| Compound | Space group | System | Theory | Remark | Mean electron mass [electron masses] |
|---|---|---|---|---|---|
| Rb$_{4}$CdP$_{2}$ | R-3m | - | GGA-PBEsol | - | 0.26 |
| CuAg$_{3}$Si$_{2}$S$_{2}$Se$_{4}$ | P1 | - | GGA-PBEsol | - | 0.13 |
| Sn$_{5}$S$_{8}$Se$_{2}$ | C2/m | 2D sheet, 1L | r2SCAN+D3(BJ)-ATM | doubtful | 0.42 |
| RbKPtTe$_{2}$ | Imm2 | - | LDA | doubtful | 0.39 |